Simulation summary

PBEsol ΔSCF on r²SCAN geometries gives Cd-site Au in zinc-blende cadmium(II) telluride (charge -1, atom: Cd with 4 Te at 2.80 to 2.86 Å, 4.6 Å from the defect) (remark: such values missed their lab check, which had only other elements) a core-level Cd 3d binding-energy shift (relative to the perfect crystal) of -0.30 eV.